Within DFT (PBE), Fe2Pt3Ni3 in P4mm (+2% uniaxial strain along [001]) is found to have a net magnetization of 1.15 μ_B/atom.
ZrTiO4 (zirconium titanate) in Cmmm (under uniaxial strain of +2.25% in the [010] direction) was studied in DFT (PBEsol) (remark: doubtful), where its electron effective mass m* equals 0.95 mₑ.
Within PET-MAD-S 1.6 (machine-learned potential), IrWS in Pmn21 (remark: doubtful: it relaxed to a cell whose proportions differ from the given one's by over 8%) is found to have a heat of formation of 0.03 eV per atom.
Within vdW-DF-cx, HfSnS4 in C2/m is found to have a DOS near EF (about ±0.4 eV) of 0.104 states/eV per atom.